First-principles data

When the Rh-Ni-Ga compound Rh3NiGa2 [Cmmm] is calculated with PBEsol+DMFT, the maximum PM-phase persistent d-shell moment is 0.579 Bohr magnetons, the maximum short-time (τ = 0) d-shell moment is 1.201 Bohr magnetons and the quasiparticle mass enhancement is 1.853.
When Ti2In2N (titanium indium nitride) [R-3m] is calculated with PBEsol+DMFT, the maximum PM-phase persistent d-shell moment is 0.120 Bohr magnetons, the maximum short-time (τ = 0) d-shell moment is 1.570 Bohr magnetons and the quasiparticle mass enhancement is 1.173.
We ran PBEsol+DMFT on the W-Ni compound WNi4 [I4/m] and found that its maximum PM-phase persistent d-shell moment is 0.090 Bohr magnetons, its maximum short-time (τ = 0) d-shell moment is 1.043 Bohr magnetons and its quasiparticle mass enhancement is 1.375.
When NbWRu6Si4 (niobium tungsten ruthenium silicide) [I4/mmm] is calculated with PBEsol+DMFT, the maximum PM-phase persistent d-shell moment is 0.071 Bohr magnetons, the maximum short-time (τ = 0) d-shell moment is 1.700 Bohr magnetons and the quasiparticle mass enhancement is 1.081.
When the Hf-Zr-Pd compound HfZrPd2 [Pmmm] is calculated with PBEsol+DMFT, the maximum PM-phase persistent d-shell moment is 0.016 Bohr magnetons, the maximum short-time (τ = 0) d-shell moment is 0.817 Bohr magnetons and the quasiparticle mass enhancement is 1.008.
We ran PBEsol+DMFT on SrCaIr2Fe2Si4 [C222] (at the lattice parameters of SrCaIr2Fe2Ge4) and found that its maximum PM-phase persistent d-shell moment is 0.455 Bohr magnetons, its maximum short-time (τ = 0) d-shell moment is 1.753 Bohr magnetons and its quasiparticle mass enhancement is 1.389.
When the Ta-Mo compound Ta4Mo [R-3m] is calculated with PBEsol+DMFT, the maximum PM-phase persistent d-shell moment is 0.081 Bohr magnetons, the maximum short-time (τ = 0) d-shell moment is 1.717 Bohr magnetons and the quasiparticle mass enhancement is 1.015.
We ran PBEsol+DMFT on MnNiPdO6 [P312] and found that its maximum PM-phase persistent d-shell moment is 2.898 Bohr magnetons and its maximum short-time (τ = 0) d-shell moment is 3.112 Bohr magnetons.